beta-copper mercury iodide | hybrid DFT (HSE06) (remark: without LO-TO splitting) | maximum zone-center phonon frequency (no LO-TO splitting) 127 1/cm
V4Fe in I4/m, at 6 GPa | DFT (r2SCAN) (remark: without LO-TO splitting) | maximum zone-center phonon frequency (no LO-TO splitting) 349 1/cm
Li₂TlGaS₄ (lithium thallium gallium sulfide) in I-4, on the lattice of Li2TlGaSe4 | DFT (r2SCAN) (remark: without LO-TO splitting) | maximum zone-center phonon frequency (no LO-TO splitting) 297 1/cm
MnMoF6 in R-3 | PET-OMat-S (machine-learned potential) (remark: without LO-TO splitting) | maximum zone-center phonon frequency (no LO-TO splitting) 615 1/cm
Ti₂S (titanium sulfide) in P6₃/mmc | MACE-MPA-0 (machine-learned potential) (remark: without LO-TO splitting) | maximum zone-center phonon frequency (no LO-TO splitting) 320 1/cm
γ′-tetracobalt nitride | SevenNet-0 (machine-learned potential) (remark: without LO-TO splitting) | maximum zone-center phonon frequency (no LO-TO splitting) 348 1/cm
CuAl in Pmmm, on the lattice of PtAl | DFT (r2SCAN) (remark: without LO-TO splitting) | maximum zone-center phonon frequency (no LO-TO splitting) 203 1/cm
Sr2Au4ZnAgAl4 in C2/m, at 2 GPa | DFT-PBEsol (remark: without LO-TO splitting) | maximum zone-center phonon frequency (no LO-TO splitting) 314 1/cm